According to PBEsol on rescaled r2SCAN geometries, a free-standing [0001] NW (diameter 0.99 nm) of ruthenium [P6_3/mmc] (24-atom repeat unit, axial transport at 300 K) (remark: not checked against measurements; functionals differ widely on its moments) has a G_ball of 9.81 G₀, an area-normalized ballistic conductance of 1.01 ×10¹⁵ S/m², a (G_bal/A)/(G_bal/A)_bulk of 0.596, a σ/σ_bulk (same constant τ) of 0.186 and a percentage of ballistic conductance from the spin channel that dominates transport of 50 %.
At the r2SCAN on r2SCAN+rVV10 geometries level, the reaction Al-O + H2O → Al-OH + H-O of one molecule with one Al-O bond in Al3O3N glass (for one typical Al–O bond of length 1.72 Å, Al bound to 3 O and 1 N, departing O bound to 3 Al, Al–O–Al angles of 109° and 144° to this bond) (remark: the same calculation in r2SCAN+rVV10 missed its lab check on reaction energies; a learned potential made the glass; other bonds change too; the search is unsure in glasses with a metal; the attacked bond doesn't fully break; includes a lasting rearrangement of the glass) shows a Δ_rE relative to the infinitely separated molecule and glass, negative if exoergic of 1.09 eV.
At the scalar-relativistic r2SCAN level, an isolated pair of neutral N and Ta atoms (lowest electronic state found, spin-unrestricted) shows a ⟨S²⟩ value at R = 1.1 Å of 2.01, a ⟨S²⟩ value at R = 1.2 Å of 2.01, a ⟨S²⟩ value at R = 1.3 Å of 0.80, a ⟨S²⟩ value at R = 1.4 Å of 0.77 and a ⟨S²⟩ value at R = 1.5 Å of 0.76.
According to transition-state theory on ωB97M-V//r2SCAN+rVV10, the reaction Mo(cht)(CO)3 → Mo(cht)(CO)2* + CO (Mo(cht)(CO)3 = tricarbonyl(cycloheptatriene)molybdenum) at a full inhibitor layer of bis(dimethylamino)dimethylsilane (bound by SiMe2(NMe2)2 + H* → SiC4H12N* + C2H7N; 1.8 per nm²) on amorphous Al2O3 surface with an OH density of 7.2 nm⁻² (A = 1.11 nm², P = 10 Pa) (remark: not checked against measurements; from a constrained structure, not a true saddle; one patch of a glass that a learned potential made; the constraint may raise the top; the slab has a lower form; with estimated vibrations) has a log10 of the site-normalised net rate (s⁻¹) at 150 °C, parallel reactions not considered of -19.1, a log10 of the site-normalised net rate (s⁻¹) at 250 °C, parallel reactions not considered of -15.9 and a log10 of the site-normalised net rate (s⁻¹) at 350 °C, parallel reactions not considered of -13.7.
According to r2SCAN on HSE06 geometries, the Al_Si-B_Si complex in silicon (charge -1, spin 1/2, about C3v symmetry, nucleus: Si with 3 Si at 2.34 to 2.37 Å and 1 Al at 2.46 Å, 3.99 Å from the atom with the most spin, mean of 3 alike) (remark: probably depends on the cell's size) has an integrated spin magnetization in the atom's Voronoi volume of 0.015 electrons.
According to rev-vdW-DF2, the (010) surface plane of titanium disilicide [Fddd] (outer planes as cut: Ti/Si/Si/Ti at depths of 0.0/0.7/1.4/2.1 Å, axes: 4.8 × 8.3 × 8.5 Å) (remark: not checked against measurements) has a work function of 3.5 eV. Measurements on TiSi2 (Fddd) find a work function of 4 eV.
According to transition-state theory on r2SCAN+rVV10, dicarbonyl(methylcyclopentadienyl)(nitrosyl)molybdenum adsorbed on a full inhibitor layer of acetic acid (bound by AcOH → C2H3O* + O* + ½ H2; 3.9 per nm²) on clean (110) surface of molybdenum (A = 1.54 nm², P = 10 Pa) (remark: not checked against measurements; with estimated vibrations) has a log₁₀ of the equilibrium fractional surface coverage of the undissociated molecule at 250 °C, reactions excluded of -7.2.
At the harmonic transition-state theory on optB88-vdW//rev-vdW-DF2 level, the step in which adsorbed WBr5 and adsorbed SiCl3 react to give adsorbed WBr4 and adsorbed SiBrCl3 on Si-terminated tetragonal WSi2(112) (remark: the same calculation in rev-vdW-DF2 missed its lab check on barriers; further bonds break past the saddle) shows a lg(k_f/s⁻¹) at 200 °C, site-normalised, unit coverages of -3.2, a lg(k_f/s⁻¹) at 300 °C, site-normalised, unit coverages of -0.6 and a lg(k_f/s⁻¹) at 400 °C, site-normalised, unit coverages of 1.3.
According to PBE0-D3(BJ)//ωB97X-D3(BJ), gaseous Ti(NH2)(NMe2)2 (name: amidobis(dimethylamido)titanium) (remark: not checked against measurements; a ground state's spin is unsure; the ion is at best metastable) has an adiabatic electron affinity EA_ad of 0.01 eV and an anion VDE of 0.48 eV.
According to optB88-vdW//r2SCAN+rVV10, (tert-butyl)(dimethylamino)dimethylsilane adsorbed on amorphous Si3N4 film surface with NH2 and NH site densities of 4.3 and 4.3 nm⁻², respectively (cell footprint 1.16 nm²) (remark: not checked against measurements; one patch of a glass that a learned potential made; the slab has a lower form) has a molecular ΔE_ads (negative for binding) of -0.86 eV.
According to r2SCAN, InGaZnO4:Sb (R3m) at a doping concentration of 7.7×10²⁰ cm⁻³ (6.25% of In replaced) (undoped r2SCAN cell shape and volume, crystal with Ga layers distinct from Zn layers, periodically placed neutral dopants) (remark: not checked against measurements) has a direction-averaged linear strain of the lattice at zero stress of 0.139 %, a c-axis strain ε_c for an unconstrained cell of 0.010 %, a relative change in lattice parameter perpendicular to c at zero stress of 0.203 %, a (Δa/a)/N_dopant of 1.81 Å3 and a calculated ΔE_g from dopant-induced strain only of -0.013 eV.
According to r2SCAN, F-doped amorphous In-Ga-O (one F_O, In:Ga = 1:2) (O site with Ga–O = 1.82 Å and In–O = 2.10, 2.21 Å before defect formation) (remark: a learned potential made the glass; not checked against measurements; one site in one model) has an incorporation energy of ½F2 into the O vacancy (initial charge 0, final charge +1, Fermi energy at the CBM, negative if exothermic) of -4.71 eV and an incorporation energy of ½F2 into the O vacancy (initial charge +2, final charge +1, Fermi energy at the CBM, negative if exothermic) of -4.91 eV.
According to PBEsol, Ga/F co-doped SrHfO3 perovskite (1 Ga replacing Hf and 1 F replacing O per 8 f.u.) (lowest-energy configuration found, zero stress, space group P1, pseudocubic axes with a ≤ b ≤ c) (remark: not checked against measurements) has an a-axis length of 4.047 Å, a cell length b of 4.048 Å, a cell parameter along the c axis of 4.070 Å, a V_f.u. of 66.68 Å3, a mean interoctahedral B–X–B bond angle of 157.2 ° and a largest absolute difference between a cell angle and 90° of 0.3 °.
At the r2SCAN-D4//ωB97X-D3(BJ) level, the gas-phase reaction e + GeHF3 → GeHF2 + F⁺ + 2e (remark: not checked against measurements) shows a 0 K thermochemical threshold energy of 22.89 eV.
According to ωB97M-V//ωB97X-D3(BJ), the gas-phase dissociation Rh(allyl)(CO)⁺ → Rh(allyl) + CO⁺ (remark: not checked against measurements) has a ΔE_diss(0 K) of 8.76 eV.
According to r2SCAN, the 14 non-hydroxyl O atoms (those within 4 Å of the defect) at an O vacancy holding two H (charge +2; as one H on metal and a hydroxyl; the missing O was bonded to 2 In and 1 Zn; nearest metals In at 2.0 Å, Zn at 2.5 Å, Zn at 2.8 Å, Zn at 3.7 Å and Ga at 4.0 Å) in InGaZnO4 in a low-density amorphous state at 4.75 g/cm³ (remark: not checked against measurements; a learned potential made the glass; includes a lasting rearrangement of the glass; without the cell's charged background, about 0.2 eV higher per unit of positive charge) has an average initial-state O 1s BE shift vs. the same atoms in the defect-free cell of 0.24 eV.
At the HSE06 on r2SCAN geometries level, an In atom (neighbours O at 2.12, 2.13, 2.19, 2.31 and 2.59 Å; H at 1.82 Å; nearest metal In at 3.19 Å; 1.82 Å from the defect) at an O vacancy holding two H (charge 0; as two H on metals; the missing O was bonded to 4 In; nearest metals In at 2.1 Å, In at 2.2 Å, In at 2.7 Å, In at 3.0 Å and In at 3.5 Å) in amorphous In-Zn oxide (In:Zn = 2:1) (remark: such values missed their lab check, which had only other elements; a learned potential made the glass; the structure isn't a minimum in HSE06) shows a nuclear quadrupole interaction constant C_Q(¹¹⁵In) of 412 MHz and an EFG asymmetry parameter η of 0.29.
At the r2SCAN + T-matrix and Boltzmann transport level, the Al_Hf defect in monoclinic hafnium oxide [P2_1/c] (q = +1, without scattering by free carriers, defect density 1e20 cm^-3, a < b < c setting) (remark: this method missed its lab check on dopants that give free carriers; the defect's scattering is probably a little low; the host's anharmonic force constants fit less well than usual) shows a κ_L along a at room temperature of 9.29 W/m-K, a lattice contribution to the thermal conductivity along [010] at room temperature of 10.1 W/m-K and a lattice thermal conductivity perpendicular to the ab plane at room temperature of 8.23 W/m-K.
At the r2SCAN level, F interstitial at the Σ5 (310)[001] symmetric tilt grain boundary in CsCl-type IrAl (energetically preferred site, 0.85 nm² of boundary area per solute atom) shows a distance from the F solute to the nearest Al atom of 1.80 Å, a F solute charge from Bader analysis of -1.06 e and a Voronoi cell volume of the F solute of 11.9 Å3.
At the HSE06 level, the v_In defect in indium phosphide (total spin moment of 2 μB in the -1 charge state and 1 μB in the -2 charge state) (remark: the same atoms are lower as another defect; the spin is unsure; from an extrapolated curve; such values missed their lab check) shows a reorganisation energy λ for q = -1, starting at the q = -2 equilibrium geometry of 0.27 eV and a Huang–Rhys factor S for relaxation in charge state -1 from the geometry of charge state -2 of 22.
At the rev-vdW-DF2//r2SCAN+rVV10 level, the reaction O-Ru(EtCp)* + H2O + H2O → O-Ru(OH)* + EtCpH + H2O (co-reactant's ligand exchange; following O-H* + Ru(EtCp)(dmpd) → O-Ru(EtCp)* + Hdmpd; the grafted Ru is bonded to one O and one OH of the surface; dmpd = 2,4-dimethylpentadienyl) on α-cristobalite SiO2(101) with 4.9 single silanols per nm² (1.63 nm² cell) (remark: not checked against measurements) shows a ΔE_coads, both molecules before reaction, negative means bound of -1.55 eV.
At the r2SCAN level, the 48 In atoms in amorphous InGaZnO_x (In/Ga/Zn molar ratio 4/1/1) (quenched structure 3, no defects) (remark: not checked against measurements; a learned potential made the glass) shows a σ of the initial-state In 1s CLS over atoms of 0.24 eV, a lowest initial-state In 1s BE shift relative to the site average of -0.52 eV and a maximum initial-state In 1s binding-energy shift relative to the mean over these atoms of 0.55 eV.
At the ωB97M-V//r2SCAN+rVV10 level, the etch step (*Si)GeF3 + HF(g) + H2O(g) → *SiH + GeF4(g) + H2O(g) (HF breaking the last Ge-Si back bond, with H2O as the proton's relay; once the site has reacted with 2 HF) on Si0.5Ge0.5(100)-(2×1), with one H on each dimer atom (at a site where one Ge atom starts bonded to F at 1.72, F at 1.74, F at 1.74, Si at 2.39 Å, 1.22 nm² cell) (remark: not checked against measurements; one random arrangement of the alloy) shows a combined adsorption energy of the two reactant molecules before reaction (negative = exothermic) of -0.80 eV, a ΔE_rxn (separated reactants → separated products) of 0.28 eV, a reaction energy to the adsorbed products, referenced to the separated reactants, excluding desorption of 0.33 eV and an energy to desorb both gaseous products of -0.05 eV.
At the rev-vdW-DF2 level, SiCl2F2 adsorbed at the Si-terminated (011) face of MnP-structured RhSi, with axes b < a < c shows an internal F-Si bond length of the adsorbate of 1.58 Å and an internal Si-Cl bond length of the adsorbate of 2.02 Å.
According to LAK on r2SCAN geometries, a Ga atom (bonded to 5 O at 1.83 to 2.02 Å) in Ga2O3 in the amorphous phase (quenched structure 2, no defects) (remark: such values missed their lab check; a learned potential made the glass) has a ⁷¹Ga quadrupolar coupling constant C_Q of -16.7 MHz.
According to r2SCAN, wz-GaN with a cation-site Lu concentration of 8.33% ((0001) thin film under +3% biaxial strain, one quasirandom Ga44Lu4N48 supercell, monodomain state) (remark: the same calculation in r2SCAN+rVV10 missed its lab check) has a d33,f along the film normal of 5.16 pm/V.
At the RPBE//rev-vdW-DF2 level, the (10-10) surface plane of Al5W [P6_322] (outer planes as cut: Al3W/Al3W/Al4/AlW at depths of 0.0/1.4/2.8/4.2 Å) (remark: not checked against measurements) shows a work function of 4.0 eV.
According to a collision-limit estimate on PBE0-D3(BJ), the gas-phase reaction TiCl(OH)3 → TiCl(OH)2 + OH (remark: not checked against measurements) has a log10 of the upper limit to the high-pressure-limit rate constant (s⁻¹) at 200 °C of -27.9, a log10 of the upper limit to the high-pressure-limit rate constant (s⁻¹) at 300 °C of -19.9 and a log10 of the upper limit to the high-pressure-limit rate constant (s⁻¹) at 400 °C of -14.2.
At the optB88-vdW//rev-vdW-DF2 level, the (210) surface plane of hafnium monosilicide [Pnma] (outer planes as cut: Si2/Si2/Hf2/Hf2 at depths of 0.0/1.7/1.9/2.4 Å, axes: 6.9 × 3.8 × 5.2 Å) (remark: not checked against measurements) shows a work function of 5.1 eV.
At the LDA level, Ba-substituted Ruddlesden-Popper Sr3Ti2O7 (1 Ba on Sr sites per 2 f.u.) (stress-free, space group Cmmm, the ideal Ruddlesden-Popper cell's axes a ≤ b) (remark: not checked against measurements) shows an a-axis length of 3.870 Å, a cell length b of 3.870 Å, a cell parameter along the c axis of 20.116 Å, a V_f.u. of 150.63 Å3 and a mean interoctahedral B–X–B bond angle of 178.8 °.
At the PBE0-D3(BJ)//ωB97X-D3(BJ) level, e⁻ + H2NCH2CH2NH2 → [CH2NH2]⁻ + CH2NH2 (DEA, gas phase) (parent molecule: ethylenediamine) (remark: not checked against measurements) shows a 0 K thermochemical threshold energy of 3.73 eV.
At the r2SCAN level, silicon carbide [F-43m] (fully relaxed (111)[1-10] shear deformation) shows a true shear stress at a shear strain of 42% of 33.0 GPa.